{"formula": "4H-SiC", "sg": "P63mc", "case": "Be on Si's site next to Sc on Si's site, 4H polytype, charge 0, spin 1/2, on the quasi-cubic site of Si and the quasi-cubic site of Si, about C1 symmetry, nucleus: Si with 3 C at 1.81 to 1.83 Å, 2.93 Å from the atom with the most spin", "xc": "HSE06", "remark": "the isotropic part lacks core polarization", "A_iso(²⁹Si) [MHz]": -2.27, "²⁹Si dipolar hyperfine coupling T (A∥ = a_iso + 2T) [MHz]": -5.22}